intermetallic FeCo2Al2 (space group I4/mmm, No. 139) by r2SCAN → highest magnetic moment on any atom 3.19 μ_B, μ0M 1.13 T, spin polarization ratio at the Fermi energy (absolute value) 98 %, energy of the lowest non-ferromagnetic order relative to the ferromagnetic state 34 meV per magnetic atom